Compound  Symmetry  System  Functional  Remark  Result  measured
rhombohedral elemental antimony  R-3m  neutral Sb_i center, 32-site supercell, all Δμ = 0 relative to the elemental phases  DFT (PBEsol)  -  energy of formation 2.72 eV  -
HfTiO4  I-4m2  -  HSE06 hybrid DFT  -  computed widest gap in the density of states around EF 3.791 eV; computed ε(lowest unoccupied) − ε(highest occupied) 3.791 eV  HfTiO4 (orthorhombic, Pbcn): optical gap 3.42 eV (film, annealed, indirect allowed transition, XPS Hf:Ti 0.38:0.62, optical absorption)
Sc2ZnSiO6  P2_1/c  neutral v_Zn center, 40-site supercell, all Δμ = 0 relative to the elemental phases  DFT (PBEsol)  -  energy of formation 4.77 eV  -
AgTaO3  R-3c  -  DFT (PBE)  -  computed band gap 1.89 eV  -
δ′-LiAl3  Pm-3m  -  DFT (PBE)  -  average volume per atom 16.3 Å³/atom  -
NiFe(11-20) slab  P-6m2  slab thickness = 3.7 Å  DFT (PBEsol)  -  electronic DOS in a window of about ±0.2 eV centered on the Fermi energy 1.335 states/eV per atom; spin polarization around the Fermi energy -72.81 %; largest on-site spin moment 2.969 Bohr magnetons  -
zinc-blende aluminium arsenide(1 1 0) slab  F-43m  slab thickness = 8.1 Å  rSCAN  doubtful: it includes the strain energy of another functional's geometry  surface formation energy 0.84 J m-2  -
MgCdZn2O4  P3m1  -  DFT (PBE)  -  average electron effective mass 0.15 m_0  -